First-principles data

AgTh2Li3Si4 [C222, #21] was studied in r²SCAN, where its magnetic moment equals 0.00 Bohr magnetons per atom.